Simulation summary

orthorhombic NiBi in Cmcm, orthorhombic / DFT (PBEsol) / calculated band gap: 0.00 eV [observed: NiBi (B8_1, P63/mmc): band gap 0 eV (a metal, no gap)]
tetragonal TaRuCu2 in I4/mmm, tetragonal, (100) face, film 5.4 angstroms in thickness / N12 / calculated band gap: 0.00 eV